{"compound": "diamond-cubic Ge", "system": "arsenic–vacancy pair (VGe–AsGe), at the measured lattice, charge 0, spin 1/2, about Cs symmetry, nucleus: Ge with 3 Ge at 2.47 to 2.55 Å, 3.52 Å from the atom with the most spin, mean of 2 alike", "method": "DD-PBE0 on HSE06 geometries", "remark": "probably depends on the cell's size; sensitive to the k-mesh; the isotropic part lacks core polarization", "isotropic component of the germanium-73 hyperfine tensor [MHz]": -28.4, "uniaxial part (A∥ − A_iso)/2 of the Ge-73 hyperfine tensor [MHz]": -1.74}
{"compound": "alpha-quartz O2Si", "space_group": "P3_221, no. 154", "system": "sodium–aluminum defect pair (Na_i–Al_Si), most stable configuration of each charge state", "method": "DD-r2SCAN", "remark": "not checked against measurements", "(+/0) charge transition level above the VBM [eV]": 2.13, "d(ET − EV)/dp, +1/0 level [meV/GPa]": 24, "shift per unit pressure of the (+1/0) trap depth measured from the conduction band edge, EC − ET [meV/GPa]": 105}
{"compound": "InAl3P4", "space_group": "P-43m", "system": "Sb on Al's site, an ordered alloy", "method": "DD-RSH-CAM", "(2+/+) charge transition level above the VBM [eV]": 1.28, "(2+/+) charge transition level below the CBM [eV]": 1.27, "(+/0) charge transition level above the VBM [eV]": 1.66, "(+/0) charge transition level below the CBM [eV]": 0.89, "(0/-) charge transition level above the VBM [eV]": 2.40, "(0/-) charge transition level below the CBM [eV]": 0.15}
{"compound": "orthorhombic (Pca2_1) HfO2(001) ferroelectric capacitor with W(110) electrodes at zero bias", "system": "body-centred cubic W strained onto a film of 8 cation planes, atomically abrupt contacts, single-domain state, zero of polarisation at cubic fluorite", "method": "RPBE on r2SCAN+rVV10 geometries", "remark": "not checked against measurements", "out-of-plane electric field in the film (negative when opposite to the polarization) [MV/cm]": 2.6}
{"compound": "diamond cubic Si", "space_group": "Fd-3m, no. 227", "system": "manganese–boron defect pair (Mn_i–B_Si), overall spin moment 5 μB when the defect charge is +1, 4 μB when it is 0", "method": "HISS", "remark": "such values missed their lab check", "Eem^vert (e⁻ capture, initial q = +1) [eV]": 0.28, "vertical optical transition energy for electron ionization at q = 0 [eV]": 0.46, "Eem^vert (h⁺ capture, initial q = 0) [eV]": 0.96, "vertical optical transition energy for hole ionization at q = +1 [eV]": 1.15}
{"compound": "β-N4Si3", "space_group": "P6_3/m, no. 176", "system": "aluminum–aluminum defect pair (AlSi–AlSi), charge -1, spin 1/2, about Cs symmetry, nucleus: Si with 4 N at 1.72 to 1.73 Å, 1.73 Å from the atom with the most spin", "method": "DD-PBE0 on HSE06 geometries", "remark": "the isotropic part lacks core polarization", "²⁹Si isotropic hyperfine coupling constant [MHz]": 30.1, "axial spin-dipolar term b of the ²⁹Si A-tensor (A∥ = a_iso + 2b) [MHz]": 0.38}
{"compound": "InAlP2", "space_group": "P-4m2", "system": "N on P's site", "method": "hybrid DFT (HSE06)", "remark": "a charge may not be stable", "most positive stable charge state [e]": 0.00, "lowest thermodynamically stable charge state [e]": -1}
{"compound": "monoclinic HfO2", "space_group": "P2_1/c, no. 14", "system": "copper–lanthanum defect pair (Cu_i–La_Hf), most stable configuration of each charge state", "method": "hybrid DFT (HSE06)", "remark": "not checked against measurements", "(+/0) charge transition level above the VBM [eV]": 2.67, "d(ET − EV)/dp, +1/0 level [meV/GPa]": -15, "shift per unit pressure of the (+1/0) trap depth measured from the conduction band edge, EC − ET [meV/GPa]": 15}
{"compound": "amorphous ternary oxide containing gallium and zinc in a mole ratio of 2 to 1", "system": "O atom (bonded to 3 Ga; 3.41 Å from the defect) at an O vacancy (charge 0; the missing O was bonded to 2 Ga and 2 Zn; nearest metals Ga at 1.6 Å, Ga at 1.8 Å, Zn at 2.5 Å, Zn at 2.6 Å and Zn at 2.8 Å)", "method": "HSE06 on r2SCAN geometries", "remark": "such values missed their lab check; a learned potential made the glass", "¹⁷O NMR quadrupolar coupling parameter C_Q [MHz]": 5.77}
{"compound": "TiN(100) surface without adsorbates", "system": "one impact of a neutral 50 eV Ar atom, incident at 30° from the normal, on a line that passes 0.06 Å from N at the top and 1.98 Å from Ti 0.2 Å below the top, slab at 0 K, depths below the host's highest atom, negative above it", "method": "r2SCAN molecular dynamics", "remark": "one trajectory, not a mean", "projectile KE after 0.8 fs [eV]": 50.03, "projectile KE after 5 fs [eV]": 49.99, "projectile KE after 9.2 fs [eV]": 49.93, "projectile KE after 13.4 fs [eV]": 49.47, "projectile KE after 17.6 fs [eV]": 46.54, "projectile KE after 22.1 fs [eV]": 36.40}
{"compound": "NiSi", "space_group": "Pnma, no. 62", "system": "rhodium atom occupying a silicon lattice site (RhSi), chemical-potential range limited by precipitation of the pure elements or by vacancies forming spontaneously, without other compounds as competing phases", "method": "PBEsol on r2SCAN geometries", "remark": "not checked against measurements; may not be converged with the cell's size", "solution energy of Rh under Ni-rich conditions, relative to bulk Rh [eV]": 0.69, "solution energy of Rh under Si-rich conditions, relative to bulk Rh [eV]": 1.87}
{"compound": "4H-SiC (P63mc) doped with 7.6×10²⁰ cm⁻³ V (1.56% of the Si sublattice)", "system": "ordered neutral k-site dopants, 4 C neighbors, undoped-host lattice (r2SCAN), site sym. m, w/o SOC", "method": "DFT (r2SCAN)", "remark": "not checked against measurements; another form is close in energy, and other methods may prefer it", "calculated mean position of the second-lowest majority-spin V d level in the band gap above the VBM [eV]": 1.78, "calculated bottom of the second-lowest majority-spin V d level in the gap (above the valence band edge) [eV]": 1.74, "calculated top of the second-lowest majority-spin V d level in the gap (above the valence band edge) [eV]": 1.81, "filling of the second majority-spin V d level in the gap, counted from the bottom [%]": 0.0, "share on V of the second-lowest majority-spin V d level in the gap [%]": 84}
{"compound": "bare W(110)", "system": "reaction Pt(MeCp)Me3 → Pt(MeCp)Me2* + Me* (dissociative adsorption), 1.13 nm² cell", "method": "r2SCAN+rVV10", "remark": "crowded by its periodic images", "Bader charge of the reacting Pt atom at the transition state [e]": -0.07, "Bader charge of the reacting C atom at the transition state [e]": -0.39}
{"compound": "amorphous In-Ga-Zn oxide (In:Ga:Zn = 2:3:1)", "system": "O atom (bonded to 2 In and 1 Ga at 1.83 to 2.21 Å), defect-free, quenched sample 3", "method": "DFT (r2SCAN)", "remark": "such values missed their lab check; a learned potential made the glass", "¹⁷O NMR quadrupolar coupling parameter C_Q [MHz]": -4.04, "electric-field-gradient (EFG) asymmetry η": 0.73}
{"compound": "the reaction MoH2Cp2* → MoHCp2* + H* on Mo(110) precovered with 11.4 O per nm²", "system": "1.75 nm² cell", "method": "optB88-vdW//rev-vdW-DF2", "remark": "the same calculation in rev-vdW-DF2 missed its lab check on clean surfaces' barriers; the layer has a lower arrangement that the search missed; the barrier may be far too high, as the path may not begin at the reactant's lowest pose; the layer rearranges into a higher form than its reference, and a lower one may exist; only an estimate, as no saddle converged", "saddle-point energy with respect to the gaseous reactant [eV]": -1.38, "ΔΔE_TS (covered − clean, each vs. gas phase) [eV]": 2.90}
{"compound": "reaction Ir(cyclo[CCH2CH2CHCHCH2CH2CH])(MeCp)* → Ir(MeCp)* + cyclo[CCH2CH2CHCHCH2CH2CH]* on Ir(211)", "method": "harmonic transition-state theory on r2SCAN+rVV10//rev-vdW-DF2", "remark": "the same calculation in rev-vdW-DF2 missed its lab check on barriers; an adsorbate's ring lies on the surface, and has nearly left its metal", "decadic logarithm of the forward rate coefficient in s⁻¹ at 200 °C": 12.3, "decadic logarithm of the forward rate coefficient in s⁻¹ at 300 °C": 12.3, "decadic logarithm of the forward rate coefficient in s⁻¹ at 400 °C": 12.4}
{"compound": "amorphous Ga2O3", "system": "Ga atom (bonded to 4 O; 3.55 Å from the defect) at interstitial H (charge -1; as H on metal; nearest metals Ga at 1.6 Å, Ga at 2.0 Å, Ga at 3.1 Å, Ga at 3.6 Å and Ga at 3.6 Å)", "method": "LAK on r2SCAN geometries", "remark": "such values missed their lab check; a learned potential made the glass; usually not the lowest form at this charge; the sign means little, as η is near 1", "nuclear quadrupole coupling constant C_Q of ⁷¹Ga [MHz]": -22.4}
{"compound": "short-circuited Pt(111)/wurtzite Al0.67Sc0.33N(0001)/Pt(111) capacitor", "system": "8 cation planes thick, ordered alloy with zigzag chains of the rarer cation, fcc Pt strained to fit the film, abrupt single-domain model, polarized from bottom to top, with one added N atom in the layer of cation plane 4 from the bottom, one per 55 Å², neutral cell, planes counted from the interface that the polarization points away from", "method": "r2SCAN+rVV10", "remark": "not checked against measurements", "mean cation Bader charge q_Bader in cation plane 7 [e]": 2.23, "mean cation Bader charge q_Bader in cation plane 8 [e]": 2.19}
{"compound": "hydroxylated m-ZrO2 (001) surface, bridging OH density 7.5 nm⁻², following replacement of 5.6 OH nm⁻² by Cl", "system": "1.07 nm² slab cell", "method": "rev-vdW-DF2//r2SCAN+rVV10", "change in the vacuum level from the unmodified surface, with potentials aligned deep in the slab [eV]": 0.90}
{"compound": "1T-HfS2", "space_group": "P-3m1, no. 164", "system": "bismuth atom occupying a sulfur lattice site (BiS), at the chemical-potential limit giving the lowest formation energy, Δμ(Bi) = 0 eV, Δμ(S) = -1.85 eV (elemental references)", "method": "r2SCAN+rVV10 with HSE06 band edges", "remark": "not checked against measurements", "formation energy in the +4 charge state with the Fermi level at the valence band maximum [eV]": -1.43, "formation energy in the +3 charge state with the Fermi level at the valence band maximum [eV]": -0.99, "formation energy in the +2 charge state with the Fermi level at the valence band maximum [eV]": -0.09, "formation energy in the +1 charge state with the Fermi level at the valence band maximum [eV]": 0.76, "formation energy in the 0 charge state with the Fermi level at the valence band maximum [eV]": 2.01, "formation energy in the -1 charge state with the Fermi level at the valence band maximum [eV]": 3.35}
{"compound": "a bilayer of SnSSe (S-Sn-Se from the bottom) on SnSSe (Se-Sn-S from the bottom) sliding from AcB CaB to AcB AbC stacking", "system": "sites lettered from the bottom, anions in capitals", "method": "optB86b-vdW", "remark": "the same calculation in r2SCAN+rVV10 missed its lab check; sensitive to the choice of valence shells", "domain wall width w_shear (FK model) [nm]": 3.20}
{"compound": "decomposition of chemisorbed or physisorbed SiCl2F to surface-bound SiCl2 and F on Co/Si-terminated CoSi2(110)", "method": "optB88-vdW//rev-vdW-DF2", "remark": "the same calculation in rev-vdW-DF2 missed its lab check", "barrier height from the adsorbed reactant to the transition state [eV]": 0.46}
{"compound": "4H-CSi", "system": "carbon–scandium defect pair (C_i–Sc_Si), 4H polytype, charge -2, spin 1/2, on the quasi-cubic site of Si, about Cs symmetry, nucleus: C with 4 Si at 1.86 to 1.94 Å, 2.69 Å from the atom with the most spin, mean of 2 alike", "method": "r2SCAN on HSE06 geometries", "remark": "in a test radical the isotropic part was over 25% off the all-electron value", "¹³C isotropic hyperfine parameter a_iso [MHz]": 39.2, "dipolar ¹³C hyperfine coupling constant T (A∥ = a_iso + 2T) [MHz]": 2.89}
{"compound": "bixbyite In2O3", "space_group": "Ia-3, no. 206", "system": "zinc–aluminum defect pair (ZnIn–AlIn), charge 0, spin 1/2, on the In site with 6 O at a mean 2.18 Å and the In site with 6 O at a mean 2.19 Å, about C1 symmetry, nucleus: O with 1 Al at 1.91 Å and 2 In at 2.21 to 2.23 Å, 2.61 Å from the atom with the most spin", "method": "r2SCAN on HSE06 geometries", "remark": "a lower, rearranged state exists; in a test radical the isotropic part was over 25% off the all-electron value", "Fermi contact hyperfine coupling a_iso of ¹⁷O [MHz]": -23.0, "A_dip(¹⁷O) (A∥ = A_iso + 2A_dip) [MHz]": -21.7}
{"compound": "the aqueous cleavage of the W-O bond of WO2(OH)-OWO2OH (a cluster model of WO3) by HBr", "system": "3 further explicit waters, etchant at 1 mol/L, its parts already together, a path on which the metal first binds the new group", "method": "ωB97M-V/C-PCM//B3LYP-D4", "remark": "this method missed its lab check; the change with temperature is unreliable; the metal has fewer neighbors than in many solids, so may react far more easily than its film; the metal may hold too few waters; ωB97M-V's barriers on metals are below measured ones; forms with a further bridge, which can be much lower, were left out", "log10(k_Eyring/s⁻¹) per bond at 80 °C with 1 mol/L pre-associated etchant": 3.1}
{"compound": "acid hydrolysis of the Zr–O bond in the ZrO2 cluster model Zr(OH)3-OZr(OH)3 by aqueous H3O⁺", "system": "4 extra explicit H2O, [etchant] = 1 M, hydrolysis pathway", "method": "PBE0-D3(BJ)/SMD//B3LYP-D4", "remark": "this method missed its lab check; includes the metal's uptake of water; the metal may hold too few waters; forms with a further bridge, which can be much lower, were left out", "Gibbs free energy of the reactant complex relative to the separated reactants at 25 °C [kJ/mol]": -97.4, "free energy barrier to Zr–O bond breaking measured from the isolated reactants at 25 °C [kJ/mol]": -50.7, "relative free energy of the product complex (PC) at 25 °C, with the sum of the isolated reactants set to zero [kJ/mol]": -79.5}
{"compound": "(111) face of bare platinum", "system": "ordered monolayer of the carboxylic acid C7H5F9O2 (R-COOH → RCOO* + ½ H2, R = 1H,1H,2H,2H-perfluorohexyl), 3.75 molecules/nm², 1 per cell", "method": "rev-vdW-DF2", "tail gauche bond count [per cell]": 0, "mean number of surface anchoring bonds [per molecule]": 2, "mean molecule–substrate oxygen–platinum bond distance [angstrom]": 2.13}
{"compound": "the reaction Cu(P(CH3)3)Cp(g) + [Al(CH3)2Cl]2(g) → Cu(s) + AlCp(g) + Al(CH3)Cl2(g) + P(CH3)3(g) + 3 CH3(g)", "method": "r2SCAN+rVV10//rev-vdW-DF2", "remark": "this method missed its lab check, putting depositions too far uphill", "reaction energy without zero-point or thermal corrections [eV]": 7.14, "ΔG at 200 °C with each gas at 1 bar [eV]": 4.00, "ΔG at 300 °C with each gas at 1 bar [eV]": 3.43, "ΔG at 400 °C with each gas at 1 bar [eV]": 2.87}
{"compound": "layered hexagonal phase of GaN containing lithium at 4.17% and tantalum at 4.17% of the cation sites, constrained to stay flat", "system": "σ = 0, single SQS configuration, Ga44Li2Ta2N48", "method": "r2SCAN+rVV10", "cell volume per cation [Å3]": 22.32, "c-to-a ratio": 1.419}
{"compound": "amorphous ternary oxide containing gallium and zinc in a mole ratio of 5 to 1", "system": "O atom (bonded to 2 Ga and 1 Zn; 3.47 Å from the defect) at interstitial H (charge -1; as a hydroxyl; nearest metals Ga at 2.3 Å, Ga at 2.4 Å, Ga at 2.6 Å, Ga at 2.7 Å and Zn at 3.1 Å)", "method": "HSE06 on r2SCAN geometries", "remark": "such values missed their lab check; a learned potential made the glass; metals trap two of the electrons", "¹⁷O NMR quadrupolar coupling parameter C_Q [MHz]": 6.37}
{"compound": "the aqueous oxidation of the Ge-H bond of Ge(GeH3)(SiH3)2-H (a cluster model of SiGe) by peracetic acid", "system": "3 further explicit waters, etchant at 1 mol/L, one-step oxidation", "method": "ωB97M-V/SMD//B3LYP-D4", "remark": "this method missed its lab check", "Gibbs free energy of the reactant complex relative to the separated reactants at 25 °C [kJ/mol]": 20.1, "relative free energy of the product complex (PC) at 25 °C, with the sum of the isolated reactants set to zero [kJ/mol]": -331.6}
{"compound": "N transfer from adsorbed N2O to the surface, leaving adsorbed NO, on Ru(0001) already bearing 1.9 MeCp ligands per square nanometer", "system": "slab cell with a surface area of 1.59 nm²", "method": "rev-vdW-DF2", "remark": "this method missed its lab check on clean surfaces' barriers; the clean surface's value is doubtful; the clean surface's cell may differ in width", "ΔΔE_TS (covered − clean, each vs. gas phase) [eV]": -0.06}